Simulation summary

compound & system & functional & remark & ²⁵Mg isotropic hyperfine coupling constant [MHz] & anisotropic ²⁵Mg hyperfine coupling constant b (A∥ = a + 2b) [MHz] \\
\hline
periclase (MgO) & tin atom occupying a magnesium lattice site (SnMg), charge +1, spin 1/2, about Oh symmetry, nucleus: Mg with 6 O at 2.09 to 2.11 Å, 5.96 Å from the atom with the most spin, mean of 12 alike & PBEsol on HSE06 geometries & this charge is never the stable one; the isotropic part lacks core polarization & -1.12 & -0.02 \\